{"formula": "CdHg5S3Se3", "sg": "Pm, #6", "xc": "DFT (PBE)", "CdHg5S6–CdHg5Se6 mixing energy (Pm endmembers as reference) [meV per atom]": 5.311}